PW91 run on In₃SbBi₂ (No. 156), neutral antisite Bi on the Sb sublattice, 24-site supercell (remark: doubtful) finished: average DOS within approximately ±0.4 eV of the Fermi level = 0.088 states/eV per atom
DFT (PBE) run on ZrHfCN (P4/mmm), neutral N vacancy, 32-atom cell finished: average DOS within approximately ±0.4 eV of the Fermi level = 0.226 states/eV per atom
DFT (PBE) run on ordered Hf₀.₂Ti₀.₈N (No. 12), P replacing N (next to 2 Hf and 4 Ti), on 1 of 15 sublattice sites finished: average DOS within approximately ±0.4 eV of the Fermi level = 0.407 states/eV per atom
DFT (PBEsol) run on GaBSb₂ (No. 160), neutral Sb vacancy (next to 3 B and 1 Ga), 28-site supercell finished: average DOS within approximately ±0.4 eV of the Fermi level = 0.170 states/eV per atom
vdW-DF-C09 run on HfTiSi2 (P21/m) finished: average DOS within approximately ±0.4 eV of the Fermi level = 0.365 states/eV per atom
DFT (PBE) run on ordered Sn₀.₂₅Si₀.₂₅Ge₀.₅ (No. 156) finished: average DOS within approximately ±0.4 eV of the Fermi level = 0.075 states/eV per atom
DFT-LDA run on FeCoNi intermetallic (No. 156) finished: average DOS within approximately ±0.4 eV of the Fermi level = 1.359 states/eV per atom, spin polarisation near the Fermi level = -33.61 %, max. atomic spin moment ms = 2.250 Bohr magnetons
DFT (PBE) run on CSi₃ (No. 156), Al replacing C (site 1 of 2), on 1 of 8 sublattice sites finished: average DOS within approximately ±0.4 eV of the Fermi level = 0.137 states/eV per atom
r²SCAN+rVV10 run on TiNb₂Al₈ intermetallic (No. 12) finished: average DOS within approximately ±0.4 eV of the Fermi level = 0.419 states/eV per atom
TPSS run on ordered Pt₅InAs₀.₅P₀.₅ (No. 47), Ga replacing Pt (site 5 of 5), x_Ga = 5% finished: average DOS within approximately ±0.4 eV of the Fermi level = 0.313 states/eV per atom
DFT-LDA run on TiNiSi₄ (titanium nickel silicide) (No. 166) finished: average DOS within approximately ±0.4 eV of the Fermi level = 0.349 states/eV per atom
r2SCAN meta-GGA run on Co₃Ni₂Si₁₀ (cobalt nickel silicide) (No. 12) finished: average DOS within approximately ±0.4 eV of the Fermi level = 0.205 states/eV per atom
DFT (PBE) run on TiSnSe (titanium tin selenide) (No. 156), P replacing Se, on 1 of 9 sublattice sites finished: average DOS within approximately ±0.4 eV of the Fermi level = 0.616 states/eV per atom
r2SCAN meta-GGA run on WCrN₂ (tungsten chromium nitride) (No. 146) finished: average DOS within approximately ±0.4 eV of the Fermi level = 0.644 states/eV per atom
DFT (PBEsol) run on Ni₃PtSi₄ (nickel platinum silicide) (No. 6), neutral antisite Pt on the Ni sublattice (site 3 of 3), 32-site supercell finished: average DOS within approximately ±0.4 eV of the Fermi level = 0.285 states/eV per atom
DFT (PBEsol) run on ordered Mg₀.₂₅Cd₀.₇₅O (No. 221) finished: average DOS within approximately ±0.4 eV of the Fermi level = 0.029 states/eV per atom
r2SCAN meta-GGA run on InB₂PAs₂ (No. 156) finished: average DOS within approximately ±0.4 eV of the Fermi level = 0.064 states/eV per atom
DFT-LDA run on MoP (P3m1) finished: average DOS within approximately ±0.4 eV of the Fermi level = 0.413 states/eV per atom
GFN1-xTB (tight binding) run on GeSi3 (R-3) finished: average DOS within approximately ±0.4 eV of the Fermi level = 0.217 states/eV per atom
DFT (PBE) run on LiMgPt4 (P-6), neutral Pt-on-Mg antisite, 36-atom cell finished: average DOS within approximately ±0.4 eV of the Fermi level = 0.636 states/eV per atom
r²SCAN+rVV10 run on SnGeCSi₅ (No. 8) finished: average DOS within approximately ±0.4 eV of the Fermi level = 0.124 states/eV per atom
DFT-LDA run on B20 NiSi (P213) finished: average DOS within approximately ±0.4 eV of the Fermi level = 0.350 states/eV per atom
DFT (PBE) run on ordered Nb₀.₂₅Ta₀.₇₅O₂ (No. 12) finished: average DOS within approximately ±0.4 eV of the Fermi level = 0.409 states/eV per atom
r2SCAN meta-GGA run on Ti₆GaPb intermetallic (No. 187), neutral antisite Pb on the Ti sublattice (site 2 of 2), 24-site supercell finished: average DOS within approximately ±0.4 eV of the Fermi level = 1.046 states/eV per atom
r2SCAN meta-GGA run on B2 nickel monoaluminide, neutral Ni vacancy, 32-site supercell finished: average DOS within approximately ±0.4 eV of the Fermi level = 0.417 states/eV per atom
revPBE run on 1T-nickel ditelluride, neutral antisite Te on the Ni sublattice, 27-site supercell (remark: doubtful) finished: average DOS within approximately ±0.4 eV of the Fermi level = 0.508 states/eV per atom
DFT (PBE) run on rock-salt TiN (Fm-3m), neutral N vacancy, 32-atom cell (remark: doubtful: the k-mesh, or the interpolation on it, may be too coarse) finished: average DOS within approximately ±0.4 eV of the Fermi level = 0.410 states/eV per atom
DFT (PBEsol) run on Fe₃Co₄Ni₅ intermetallic (No. 47) finished: average DOS within approximately ±0.4 eV of the Fermi level = 0.905 states/eV per atom, spin polarisation near the Fermi level = -54.41 %, max. atomic spin moment ms = 2.754 Bohr magnetons
PBE+D3(BJ) run on PtTe (platinum telluride) (No. 166), Sb replacing Pt, on 1 of 14 sublattice sites finished: average DOS within approximately ±0.4 eV of the Fermi level = 0.478 states/eV per atom
DFT-LDA run on FeCo2B (Pnma), Mn substituting for Fe, 12.5% Mn finished: average DOS within approximately ±0.4 eV of the Fermi level = 1.025 states/eV per atom, spin polarisation near the Fermi level = -38.68 %, total spin moment per cell = 34.09 Bohr magnetons, max. atomic spin moment ms = 2.475 Bohr magnetons
revTPSS run on FeSiAs (No. 216) (remark: doubtful) finished: average DOS within approximately ±0.4 eV of the Fermi level = 0.632 states/eV per atom
DFT (PBE) run on PdNiSi₂ (palladium nickel silicide) (No. 31), neutral Ni vacancy, 32-site supercell finished: average DOS within approximately ±0.4 eV of the Fermi level = 0.287 states/eV per atom